Relaxed structures from a DFT study of N on O's site near the interface of amorphous HfO2 on amorphous SiO2

They can include metastable forms and reference structures, such as a clean host or a free molecule. Learned potentials proposed many of the starting structures, and made any amorphous part.

A periodic cell (Hf80NO299Si70, charge +1), relaxed in HSE06:
450
Lattice="11 11 0 -11 11 0 0 0 24.3671" pbc="T T T"
O -3.998 14.692 0.053
O 7.035 14.695 0.086
Hf -2.966 18.368 0.103
Hf -2.966 7.358 0.157
Hf -7.714 10.767 0.228
Hf 3.324 10.779 0.225
Si -3.048 13.374 0.181
Si 8 13.389 0.188
O 0.78 8.773 0.547
O 0.782 19.696 0.474
O 1.194 3.276 0.559
O 1.189 14.274 0.558
Hf -6.671 7.617 0.889
Hf 4.331 7.612 0.897
O -4.012 12.264 0.934
O 7.045 12.273 0.942
O -1.683 2.821 1.072
O -1.726 13.817 1.057
Hf -0.413 15.631 1.118
Hf -0.392 4.648 1.151
O -4.762 8.021 1.232
O 6.25 8.024 1.196
O -9.421 11.268 1.262
O 1.661 11.273 1.288
Hf -0.204 21.316 1.256
O -1.988 8.72 1.414
Hf -0.173 10.433 1.375
O -2.281 16.832 1.436
O -1.964 19.728 1.369
O -2.267 5.832 1.495
Hf -3.748 10.085 1.485
Hf 7.271 10.109 1.466
O -7.603 9.276 1.869
O 3.471 9.305 1.872
O -7.047 11.886 1.871
O 3.995 11.923 1.872
O -2 11.156 1.964
O 9.067 11.154 1.956
Hf -8.793 13.111 2.073
Hf 2.234 13.118 2.061
O 0.663 5.897 2.294
O 0.65 16.869 2.271
O 3.437 6.72 2.467
O -6.819 14.377 2.504
O 4.175 14.407 2.532
O 3.457 17.711 2.469
Hf -5.36 12.951 2.692
Hf 5.664 12.984 2.691
O -5.193 10.793 2.924
O 5.845 10.826 2.919
O 0.151 12.394 2.889
O 0.215 20.113 2.932
O 0.218 1.55 2.972
O 0.204 9.147 2.986
O -3.64 14.016 2.95
O 7.401 14.028 2.979
Hf -1.729 1.901 3.085
Hf -1.767 12.89 3.082
Hf -3.114 15.967 3.133
O -1.152 4.142 3.228
Hf -3.071 4.977 3.224
Hf 1.642 7.658 3.228
O -1.199 15.137 3.195
Hf 1.648 18.631 3.205
O -3.455 9.175 3.321
O 7.558 9.178 3.28
O 1.632 3.546 3.414
Hf -1.66 8.317 3.42
O 1.5 14.457 3.408
Hf -1.656 19.308 3.384
Hf -7.301 10.459 3.497
Hf 3.729 10.486 3.494
O -4.991 5.518 3.633
O -5.038 16.514 3.576
Hf 3.975 5.071 3.65
Hf 4.036 16.114 3.681
O -8.453 12.022 3.927
O 2.547 12.037 3.918
O -2.677 17.682 4.245
Hf 0.415 5.019 4.324
O -2.642 6.698 4.328
O 8.21 11.611 4.342
Hf 0.386 15.992 4.295
O -0.067 7.13 4.406
O -2.822 11.616 4.36
O -0.082 18.116 4.382
O -8.255 8.761 4.465
O 2.765 8.794 4.462
O 2.21 6.019 4.606
O -5.634 12.694 4.637
O 5.369 12.715 4.624
O 2.196 16.983 4.578
Hf -4.344 10.143 4.847
Hf 6.68 10.149 4.826
Hf 1.128 2.009 4.989
Hf 1.12 12.989 4.989
O -1.001 13.342 5.148
O -0.996 2.344 5.187
O -6.338 10.186 5.215
O 4.689 10.211 5.211
O 3.917 3.922 5.335
O -1.693 9.115 5.323
O 3.872 14.9 5.326
O -1.708 20.094 5.285
O -3.322 4.457 5.436
O -4.848 8.205 5.444
O 6.16 8.229 5.421
O -3.375 15.444 5.383
O 4.509 6.332 5.558
Hf -4.439 17.279 5.561
O 4.505 17.299 5.554
Hf -4.424 6.258 5.675
O -10.708 11.193 5.691
O 0.293 11.189 5.696
O 1.295 3.902 5.82
O 1.259 14.893 5.821
O -0.794 5.324 6.022
O -0.829 16.309 5.975
Hf -6.865 8.375 6.115
Hf 4.141 8.4 6.131
Hf -1.792 11.36 6.075
Hf 9.205 11.386 6.072
Hf -1.146 7.323 6.216
Hf -1.159 18.317 6.178
Hf -6.533 13.222 6.343
Hf 4.454 13.214 6.325
Hf -1.947 14.647 6.503
Hf -1.882 3.648 6.576
Hf 2.779 5.184 6.587
O -8.552 12.662 6.617
O 2.429 12.666 6.623
Hf 2.739 16.154 6.573
O -3.689 10.676 6.691
O 7.305 10.699 6.671
O -2.954 17.789 7.002
O -2.927 6.81 7.058
O 0.478 8.064 7.139
O 0.435 19.058 7.14
Hf 0.838 10.102 7.24
O -2.607 12.861 7.151
O 8.382 12.87 7.154
Hf 0.812 21.11 7.241
O -8.251 9.68 7.387
O 2.79 9.725 7.354
O 3.176 18.013 7.421
O 3.176 7.042 7.455
O -6.101 11.575 7.534
O 4.893 11.584 7.539
O -5.069 13.893 7.613
O 5.911 13.911 7.573
O 9.797 10.334 7.753
O -1.173 10.363 7.776
O 3.441 3.707 7.944
O -5.914 8.755 7.879
O 5.099 8.754 7.905
O 3.42 14.716 7.946
O 0.022 3.088 8.008
O 1.28 5.533 8.035
O -5.145 5.795 8.082
O 0.049 14.052 8.066
O 1.239 16.558 8.053
O -5.207 16.77 8.127
Hf -4.213 11.989 8.226
Hf 6.772 12.016 8.217
O -2.141 15.323 8.399
Hf 1.846 2.28 8.494
O -2.18 4.278 8.486
Hf 1.858 13.259 8.509
O -10.143 11.517 8.677
O 0.934 11.466 8.709
Hf 1.689 7.433 8.796
Hf 1.739 18.469 8.75
Hf -3.183 6.056 8.944
Hf 4.039 10.346 8.941
Hf -6.956 10.356 8.941
Hf -3.266 17.005 8.868
Hf -0.156 4.661 9.241
Hf 5.132 15.03 9.224
Hf -0.179 15.635 9.237
O -1.191 6.522 9.267
Hf -6.046 7.39 9.328
Hf 4.91 7.37 9.345
Hf -5.888 15.005 9.261
O -1.288 17.511 9.37
O -7.678 12.28 9.507
O 3.353 12.292 9.516
O 0.441 8.963 9.591
O -4.887 10.447 9.579
O 6.128 10.46 9.581
O 8.441 12.163 9.636
O 0.481 20.004 9.562
O -7.761 8.496 9.676
O 3.205 8.498 9.674
Hf -0.868 10.835 9.747
Hf 10.076 10.882 9.714
O -2.568 12.118 9.654
O -4.028 7.629 9.802
O 6.972 7.56 9.847
O 3.83 16.811 9.92
O 3.812 5.795 9.956
O 5.987 13.234 10.026
O -5.038 13.198 10.076
O -4.114 4.657 10.19
O -4.077 15.594 10.168
O 1.397 3.56 10.278
O 1.392 14.625 10.329
O 1.086 6.294 10.504
O 1.131 17.416 10.515
O 9.078 9.28 10.603
Hf -3.03 13.87 10.626
Hf 7.978 13.947 10.58
O -1.909 9.313 10.675
Hf -0.568 18.728 10.753
O -1.152 3.722 10.886
Hf -0.573 7.704 10.905
O -1.18 14.716 10.887
Hf -3.919 9.376 10.992
Hf 7.059 9.365 10.971
O -7.007 14.64 11.026
O 4.008 14.663 11
O -0.168 11.996 11.132
O -0.165 0.913 11.158
O -7.079 10.585 11.243
O -5.842 8.331 11.292
O 5.157 8.342 11.284
O 3.912 10.59 11.254
Hf -6.806 12.669 11.403
Hf 4.185 12.688 11.392
Hf 2.635 16.119 11.414
Hf 2.6 5.079 11.465
Hf 0.275 2.641 11.888
O -2.012 6.684 11.917
Hf 0.282 13.689 11.934
Si -6.817 9.294 12.171
Si 4.196 9.31 12.191
O -3.699 10.894 12.195
O 7.395 10.868 12.164
O -8.638 12.884 12.343
O 2.379 12.931 12.366
O 7.867 13.424 12.429
N -1.361 17.728 12.417
O -3.166 13.431 12.487
O 0.373 7.948 12.583
O -0.123 18.562 12.781
O -8.142 8.71 12.917
O 5.456 12.54 12.865
O -5.59 12.564 12.938
O 1.046 4.365 12.962
O 3.483 5.893 13.037
O -3.738 8.233 12.996
O 7.358 8.174 13.025
O 2.961 8.699 13.024
Si 7.017 12.172 13.029
O 3.492 16.932 13.002
Si -4.029 12.186 13.092
O 0.964 15.394 13.085
Si -2.588 7.097 13.342
O -5.839 9.715 13.423
O 5.259 9.73 13.375
Si -2.522 18.121 13.612
O 0.305 1.949 13.77
Si -9.185 12.429 13.832
O 0.334 12.93 13.8
O -9.126 10.846 13.948
Si 1.852 12.431 13.855
O 1.967 10.854 13.954
Si 0.074 7.647 14.128
Si 6.18 8.653 14.129
O -1.333 4.188 14.235
O -3.26 5.899 14.179
Si -4.841 8.684 14.16
O -3.283 16.834 14.195
O -1.526 7.844 14.316
Si -8.708 9.363 14.303
Si 0.258 4.594 14.41
Si 4.334 6.032 14.393
O -5.634 7.319 14.439
O 5.383 7.29 14.362
Si 2.322 9.365 14.375
Si 4.333 17.051 14.37
O -1.386 15.105 14.454
Si -0.061 18.518 14.458
O 0.44 6.174 14.63
O -3.568 11.916 14.615
O 7.417 11.909 14.569
Si 0.211 15.505 14.554
O -5.959 15.589 14.645
O 5.09 15.63 14.574
O -1.614 18.849 14.76
O -8.229 13.111 14.91
O 2.816 13.104 14.938
O 0.368 17.081 14.938
O 0.977 19.631 14.864
O 1 8.664 14.958
Si -2.563 4.782 15.13
Si -2.661 15.737 15.239
O -3.954 9.402 15.306
O 7.03 9.373 15.293
O -7.638 9.322 15.492
O 3.405 9.351 15.571
O -3.748 3.832 15.718
Si 7.613 10.85 15.745
O 3.463 17.275 15.736
O 0.725 3.918 15.797
O 3.545 6.341 15.789
Si -3.279 10.844 15.765
O -3.837 14.767 15.794
O 0.716 14.797 15.91
Si 5.64 14.932 15.935
Si -5.454 14.855 16.008
O -1.709 10.894 16.208
O 5.004 13.475 16.231
O 9.148 10.919 16.27
O -6.104 13.394 16.298
O -1.818 5.427 16.405
Si -7.66 12.961 16.41
Si 3.476 12.992 16.403
O -2.066 16.55 16.494
O 0.236 1.483 16.811
O -7.998 11.481 16.935
O 0.415 12.345 16.918
Si -7.623 9.928 16.99
O 6.727 11.246 17.026
O 3.292 11.518 16.994
Si 0.854 2.976 17.098
Si 3.398 9.93 17.076
O -4.008 11.262 17.134
Si 4.306 6.214 17.224
Si 0.974 13.866 17.196
O 5.092 15.832 17.185
Si 4.167 17.171 17.2
O -5.998 15.741 17.265
O 2.449 2.904 17.378
O 5.586 7.192 17.391
Si 9.967 11.689 17.444
O 2.58 13.897 17.404
O -5.794 7.366 17.522
O -6.147 9.9 17.526
Si -0.933 11.602 17.457
O 4.785 9.636 17.79
O -8.547 9.016 17.937
Si -2.109 5.721 17.957
O 2.332 9.149 18.001
O -3.464 6.525 18.061
Si -2.021 16.715 18.085
Si 6.165 10.309 18.193
Si -4.798 10.357 18.186
O -1.773 12.771 18.23
O 9.108 12.825 18.244
O 3.037 17.395 18.338
O 0.108 3.504 18.442
O 3.251 6.624 18.372
O -0.902 6.587 18.546
O 7.1 9.031 18.524
O -0.681 17.515 18.485
Si -4.591 7.487 18.595
O -4.02 8.996 18.584
O -0.634 10.511 18.616
O 10.379 10.608 18.576
O 0.268 14.36 18.572
Si 6.529 7.519 18.663
O -3.233 17.547 18.662
O -2.338 4.354 18.774
O -2.17 15.279 18.776
Si 2.641 18.829 19.028
Si -1.351 3.124 19.059
Si 2.591 7.945 19.067
Si -1.233 14.031 19.101
O -5.066 11.22 19.503
O 5.978 11.221 19.49
O 1.198 7.528 19.682
O 1.261 18.641 19.777
Si -0.343 7.22 19.907
Si -0.275 18.236 19.869
O -5.034 7.043 20.092
O 5.796 7.246 20.071
O -7.271 8.322 20.136
Si -1.119 10.191 20.131
Si 9.908 10.207 20.076
O -1.096 19.6 20.18
O 3.528 8.464 20.297
O -1.104 8.592 20.306
O -2.607 10.739 20.421
O 8.434 10.76 20.426
O -1.352 2.886 20.673
Si -4.012 11.483 20.68
Si 7.023 11.494 20.671
O -1.328 13.794 20.711
O -3.816 13.069 20.784
O 7.196 13.081 20.796
O -0.514 6.157 21.12
Si -6.231 7.511 21.08
Si 4.639 7.619 21.123
O -0.513 17.175 21.076
O -0.063 21.902 21.121
O -0.12 10.917 21.184
Si -2.665 2.858 21.63
Si -2.667 13.817 21.628
O 3.894 6.306 21.701
O 3.95 17.261 21.69
O -3.221 4.321 22.005
O -4.689 10.951 22.033
O 6.331 10.956 22.014
O -3.199 15.295 21.985
O -5.581 8.468 22.235
O 5.358 8.507 22.295
O 1 1.877 22.577
O 1.014 7.554 22.616
Si -10.558 11.339 22.58
Si 0.43 11.36 22.628
O 1.004 12.891 22.576
O -5.809 15.25 22.627
Si -0.328 17.588 22.633
O 1.048 18.504 22.566
Si -0.336 6.602 22.669
O 5.19 15.216 22.695
O 2.594 4.12 22.784
O 2.588 15.127 22.78
Si 3.867 5.16 22.86
O -9.261 10.29 22.917
O 1.733 10.315 22.945
Si 3.873 16.145 22.875
Si -4.882 9.711 23.01
Si 6.125 9.74 23.014
O -2.51 13.021 23.047
O 8.533 13.063 23.046
Si -4.32 15.627 23.115
O -1.564 18.46 23.125
Si -4.323 4.629 23.16
O -1.594 7.445 23.155
Si 1.964 2.811 23.508
Si 1.578 8.72 23.542
Si 1.966 13.819 23.507
O -4.207 17.157 23.523
Si 1.605 19.678 23.481
O -4.234 6.157 23.581
O -0.198 5.37 23.715
O -0.213 16.349 23.676
O -7.816 8.627 23.831
O -3.514 9.337 23.795
O 7.502 9.349 23.771
O 10.436 11.019 23.769
O 3.169 8.644 23.866
O -0.534 11.083 23.861
O -7.921 12.798 24.111
O 3.088 12.82 24.118
O 3.943 5.935 24.268
O -5.767 10.238 24.281
O 5.282 10.299 24.297
O 3.919 16.942 24.27

A periodic cell (Hf80NO299Si70, net moment 1 μB), relaxed in HSE06:
450
Lattice="11 11 0 -11 11 0 0 0 24.3671" pbc="T T T"
Hf -2.971 7.35 0.136
O -3.985 14.683 0.05
O 7.03 14.681 0.08
Hf -7.651 10.779 0.219
Hf 3.257 10.764 0.238
Si -3.01 13.388 0.17
Si 7.979 13.361 0.186
Hf -2.983 18.359 0.171
O 0.739 8.69 0.444
O 1.197 3.27 0.562
O 1.163 14.285 0.569
O 0.839 19.772 0.631
Hf -6.665 7.606 0.902
Hf 4.305 7.617 0.886
O -3.955 12.272 0.935
O 7.007 12.251 0.926
O -1.704 2.796 1.069
Hf -0.409 4.622 1.141
O -1.702 13.826 1.066
O -4.747 8.032 1.202
O 6.212 8.016 1.219
Hf -0.428 15.656 1.161
Hf -0.226 10.297 1.253
O -9.308 11.281 1.296
O 1.55 11.264 1.27
O -1.965 8.722 1.382
O -1.999 19.702 1.434
Hf -0.148 21.459 1.44
O -2.278 5.829 1.472
Hf -3.722 10.106 1.47
Hf 7.261 10.083 1.502
O -2.3 16.845 1.537
O -7.467 9.327 1.85
O 3.383 9.278 1.872
O -6.975 11.931 1.861
O 3.939 11.883 1.876
O 8.996 11.143 1.987
O -1.939 11.156 1.962
Hf -8.735 13.126 2.058
Hf 2.191 13.111 2.08
O 0.655 5.86 2.285
O 0.643 16.9 2.295
O 3.456 6.712 2.475
O -6.828 14.412 2.537
O 4.182 14.38 2.495
O 3.43 17.73 2.47
Hf 5.637 12.949 2.686
Hf -5.329 12.988 2.703
O 0.137 1.337 2.886
O 0.214 9.093 2.929
O -5.131 10.83 2.926
O 5.811 10.79 2.924
O 0.205 12.562 2.989
O -3.602 14.04 2.995
O 7.363 14.004 2.963
O 0.181 20.151 3.031
Hf -1.772 1.88 3.105
Hf -1.739 12.907 3.094
O -1.191 4.122 3.209
Hf -3.109 4.958 3.188
Hf 1.648 7.62 3.228
O -1.162 15.142 3.236
Hf 1.614 18.649 3.234
O 7.521 9.137 3.329
O -3.435 9.164 3.286
Hf -3.088 15.993 3.285
O 1.475 3.433 3.397
Hf -1.652 8.288 3.41
O 1.626 14.549 3.413
Hf -7.249 10.488 3.487
Hf 3.7 10.461 3.502
Hf -1.673 19.298 3.45
O -5.031 5.499 3.598
Hf 3.983 16.077 3.644
Hf 4.05 5.119 3.697
O -4.995 16.533 3.672
O -8.445 12.034 3.904
O 2.534 12.016 3.929
Hf 0.392 4.978 4.314
O -2.664 6.671 4.289
Hf 0.404 16.015 4.336
O -0.074 7.102 4.403
O -8.223 8.798 4.431
O -2.783 11.608 4.353
O 8.17 11.595 4.368
O -2.636 17.69 4.412
O -0.079 18.116 4.423
O 2.744 8.762 4.473
O 2.204 5.977 4.586
O -5.642 12.716 4.626
O 5.344 12.691 4.622
O 2.203 17.017 4.601
Hf -4.299 10.123 4.839
Hf 6.658 10.111 4.862
Hf 1.126 1.972 4.989
Hf 1.117 13.011 4.992
O -0.998 2.326 5.152
O -6.29 10.197 5.201
O 4.67 10.174 5.211
O -1.009 13.361 5.211
O 3.885 3.9 5.324
O -1.702 9.079 5.303
O 3.913 14.91 5.315
O -1.724 20.101 5.346
O -3.347 4.433 5.407
O -4.831 8.2 5.431
O 6.15 8.184 5.493
O -3.343 15.451 5.479
O 4.504 17.318 5.545
Hf -4.438 6.246 5.639
O 4.495 6.293 5.61
O -10.712 11.175 5.695
O 0.285 11.197 5.69
O 1.283 3.878 5.808
O 1.293 14.898 5.817
Hf -4.426 17.247 5.805
O -0.816 5.296 6.002
O -0.8 16.312 6.045
Hf -6.854 8.394 6.109
Hf 4.119 8.381 6.139
Hf 9.202 11.337 6.078
Hf -1.794 11.401 6.092
Hf -1.151 7.3 6.212
Hf -6.543 13.22 6.34
Hf 4.46 13.218 6.336
Hf -1.175 18.302 6.271
Hf -1.914 3.625 6.553
Hf 2.758 5.165 6.584
O -8.565 12.653 6.612
O 2.44 12.663 6.618
Hf -1.901 14.657 6.618
Hf 2.794 16.17 6.568
O -3.682 10.692 6.681
O 7.297 10.67 6.701
O -2.941 6.787 7.034
O 0.466 8.059 7.128
O 8.393 12.841 7.149
O 0.501 19.069 7.104
Hf 0.823 10.102 7.228
O -2.62 12.873 7.184
O -2.926 17.792 7.158
Hf 0.837 21.106 7.248
O -8.215 9.719 7.339
O 2.769 9.719 7.342
O 3.216 18.026 7.45
O 3.183 7.023 7.481
O -6.101 11.579 7.529
O 4.884 11.584 7.529
O -5.082 13.906 7.59
O 5.934 13.898 7.586
O 9.816 10.329 7.771
O -1.183 10.358 7.768
O 3.434 3.708 7.934
O -5.902 8.769 7.875
O 5.072 8.787 7.893
O 3.452 14.696 7.933
O 0.026 3.067 8.008
O 1.254 5.537 8.011
O 0.04 14.068 8.028
O 1.311 16.515 7.992
O -5.161 5.777 8.084
O -5.112 16.789 8.125
Hf -4.229 12.002 8.238
Hf 6.767 12.005 8.22
Hf 1.848 2.271 8.499
O -2.179 4.276 8.454
Hf 1.859 13.259 8.5
O -2.155 15.29 8.539
O -10.108 11.495 8.701
O 0.919 11.472 8.697
Hf 1.703 18.424 8.734
Hf 1.675 7.436 8.792
Hf -3.201 6.046 8.929
Hf -6.962 10.349 8.934
Hf 4.016 10.355 8.94
Hf -3.127 17.079 9.135
O -1.072 17.57 9.104
Hf -0.166 4.651 9.22
O -1.203 6.516 9.249
Hf -5.858 15.028 9.236
Hf 5.132 15.023 9.241
Hf -0.113 15.659 9.23
Hf -6.081 7.383 9.308
Hf 4.901 7.385 9.308
O -7.656 12.286 9.498
O 3.346 12.293 9.519
O -7.798 8.494 9.644
O 0.427 8.96 9.585
O -4.893 10.458 9.58
O 6.077 10.499 9.59
O 8.434 12.134 9.645
O 0.464 19.982 9.565
O 6.917 7.701 9.742
O 3.183 8.507 9.659
Hf -0.882 10.824 9.742
Hf 10.097 10.848 9.733
O -2.554 12.125 9.65
O -4.055 7.615 9.79
O 3.824 5.798 9.94
O 3.841 16.791 9.937
O -5.006 13.213 10.039
O 5.982 13.229 10.05
O -4.096 4.639 10.182
O -4.114 15.61 10.214
O 1.403 3.567 10.267
O 1.422 14.568 10.3
O 1.117 17.269 10.425
O 1.085 6.292 10.488
O 9.082 9.287 10.647
Hf -2.978 13.916 10.575
Hf 7.982 13.922 10.585
O -1.926 9.293 10.657
Hf -0.551 18.702 10.789
O -1.152 3.718 10.874
Hf -0.586 7.69 10.891
O -1.127 14.765 10.918
Hf -3.939 9.361 10.979
Hf 7.048 9.398 10.961
O -6.993 14.646 11.001
O 4.011 14.653 11.024
O -0.174 11.972 11.135
O -0.168 0.93 11.158
O -7.085 10.598 11.249
O -5.871 8.346 11.279
O 5.122 8.357 11.262
O 3.886 10.596 11.281
Hf 2.622 5.082 11.446
Hf -6.784 12.678 11.383
Hf 4.202 12.678 11.401
Hf 2.633 16.102 11.436
N -2.3 17.572 11.493
Hf 0.289 2.654 11.877
O -2.023 6.662 11.895
Hf 0.305 13.662 11.921
Si -6.831 9.309 12.186
Si 4.183 9.306 12.201
O -3.676 10.867 12.188
O 7.364 10.888 12.178
O -8.614 12.909 12.334
O 2.389 12.912 12.374
O -3.104 13.411 12.428
O 7.86 13.438 12.444
O 0.34 18.566 12.509
O 0.359 7.923 12.575
O 7.242 8.158 12.885
O -8.141 8.726 12.934
O -5.542 12.582 12.897
O 5.449 12.555 12.905
O 1.051 4.381 12.956
O 3.511 5.892 13.025
O -3.755 8.204 12.973
O 2.945 8.689 13.033
Si -3.985 12.189 13.049
O 1.001 15.379 13.049
O 3.506 16.938 13.007
Si 7.012 12.189 13.053
Si -2.709 17.907 13.132
Si -2.603 7.071 13.319
O -5.832 9.719 13.428
O 5.232 9.713 13.405
O 0.331 1.984 13.768
Si -9.161 12.453 13.823
O 0.341 12.94 13.802
O -9.113 10.876 13.939
Si 1.853 12.421 13.861
O 1.938 10.843 13.965
O -3.342 16.693 13.977
Si 0.059 7.627 14.12
Si 6.202 8.635 14.101
Si -4.833 8.684 14.149
Si 0.006 18.481 14.069
O -1.61 18.589 14.11
O -1.331 4.176 14.24
O -3.272 5.87 14.154
O -1.544 7.817 14.298
Si -8.812 9.36 14.284
Si 0.262 4.58 14.408
Si 4.353 6.024 14.388
O 5.422 7.269 14.393
Si 2.3 9.354 14.38
Si 4.334 17.061 14.38
O -5.629 7.327 14.467
O -1.346 15.175 14.451
Si 0.26 15.551 14.528
O 0.432 6.162 14.64
O -3.544 11.932 14.585
O 7.453 11.914 14.582
O -5.958 15.574 14.646
O 5.09 15.638 14.587
O 0.434 17.132 14.812
O 0.81 19.684 14.763
O -8.201 13.13 14.905
O 2.824 13.079 14.947
O 0.975 8.651 14.953
Si -2.569 4.772 15.12
O 7.121 9.343 15.222
Si -2.666 15.803 15.169
O -3.913 9.405 15.268
O -7.77 9.277 15.503
O 3.373 9.348 15.584
O -3.751 3.829 15.726
Si -3.243 10.849 15.72
Si 7.647 10.822 15.73
O 3.459 17.272 15.745
O 0.726 3.911 15.803
O 3.558 6.337 15.783
O -3.804 14.811 15.79
O 0.756 14.854 15.896
Si 5.637 14.934 15.944
Si -5.425 14.857 16.005
O -1.668 10.907 16.146
O 5.013 13.471 16.237
O 9.167 10.89 16.303
O -6.074 13.393 16.302
O -1.837 5.44 16.392
Si -7.636 12.966 16.405
Si 3.489 12.983 16.41
O -2.152 16.737 16.392
O 0.249 1.472 16.822
O -7.979 11.486 16.929
O 0.434 12.376 16.871
Si -7.633 9.923 16.969
O 6.719 11.193 16.99
O 3.309 11.515 17.022
Si 0.867 2.967 17.101
Si 3.392 9.924 17.087
O -3.951 11.242 17.108
Si 4.324 6.209 17.216
Si 0.993 13.895 17.168
O 5.083 15.829 17.197
Si 4.151 17.165 17.212
O -5.985 15.736 17.263
O 2.464 2.903 17.375
O 5.612 7.176 17.387
O -6.111 9.899 17.388
Si -0.903 11.609 17.404
O 2.596 13.905 17.397
O -5.813 7.359 17.55
Si 9.981 11.683 17.464
O 4.783 9.604 17.786
Si -2.118 5.724 17.945
O -8.511 9.052 17.994
O 2.327 9.151 18.021
Si -2.028 16.761 17.999
O -3.478 6.517 18.072
Si -4.795 10.348 18.127
Si 6.164 10.284 18.18
O -1.749 12.754 18.201
O 9.104 12.83 18.228
O 3.018 17.399 18.347
O 0.119 3.491 18.449
O 3.271 6.627 18.363
O -0.911 6.603 18.518
O 7.106 9.016 18.526
O -0.598 10.498 18.546
O 0.279 14.37 18.545
O -0.682 17.509 18.481
Si -4.605 7.476 18.612
O -4.047 8.989 18.587
O 10.405 10.646 18.635
O -2.162 15.269 18.566
Si 6.538 7.504 18.669
O -3.219 17.536 18.698
O -2.325 4.358 18.767
Si -1.241 14.054 19.028
Si -1.35 3.121 19.054
Si 2.595 7.933 19.068
Si 2.642 18.833 19.051
O -5.07 11.233 19.434
O 5.976 11.207 19.469
O 1.204 7.484 19.665
O 1.256 18.643 19.792
Si -0.345 7.215 19.885
Si -0.283 18.233 19.872
O -5.034 7.031 20.114
O 5.79 7.238 20.07
Si -1.098 10.203 20.061
Si 9.903 10.207 20.116
O -7.269 8.309 20.164
O -1.107 19.598 20.171
O 3.52 8.451 20.309
O -1.077 8.608 20.276
O -2.589 10.756 20.324
O 8.417 10.749 20.43
Si -4.002 11.476 20.609
O -1.374 13.881 20.643
O -1.369 2.867 20.666
Si 7.002 11.472 20.67
O -3.823 13.059 20.769
O 7.173 13.059 20.796
O -0.553 6.146 21.088
Si -6.232 7.494 21.105
Si 4.637 7.605 21.127
O -0.108 10.956 21.106
O -0.509 17.202 21.108
O -0.114 21.867 21.225
Si -2.682 2.832 21.625
Si -2.686 13.844 21.599
O 3.892 6.287 21.691
O 3.942 17.244 21.706
O -3.235 4.298 21.996
O -4.654 10.898 21.952
O 6.307 10.924 22.007
O -3.249 15.309 21.964
O -5.577 8.445 22.262
O 5.356 8.477 22.306
O 1.019 7.509 22.538
O 0.992 1.87 22.593
Si -0.345 6.572 22.64
Si 0.408 11.349 22.577
O 0.97 12.885 22.585
Si -10.573 11.335 22.665
O -5.829 15.242 22.661
O 5.178 15.197 22.699
Si -0.37 17.621 22.671
O 0.99 18.557 22.674
O 2.571 4.122 22.771
O 2.572 15.113 22.794
Si 3.847 5.156 22.863
O 1.703 10.294 22.897
Si 3.863 16.126 22.891
Si -4.848 9.705 22.983
Si 6.095 9.726 23.032
O -9.264 10.3 22.983
O 8.515 13.037 23.04
O -2.478 13.063 23.023
O -1.589 7.432 23.137
Si -4.336 15.629 23.132
O -1.626 18.474 23.143
Si -4.331 4.609 23.155
Si 1.962 2.811 23.508
Si 1.572 8.684 23.46
Si 1.931 13.813 23.524
O -4.233 6.14 23.566
O -4.223 17.148 23.57
Si 1.587 19.708 23.595
O -0.209 5.346 23.694
O -0.263 16.379 23.715
O 3.146 8.635 23.836
O -3.483 9.338 23.773
O 7.464 9.347 23.813
O -0.592 11.018 23.768
O -7.812 8.626 23.86
O 10.472 11.059 23.904
O -7.901 12.823 24.108
O 3.043 12.801 24.132
O -5.71 10.295 24.236
O 3.9 5.941 24.265
O 5.207 10.281 24.281
O 3.919 16.922 24.285
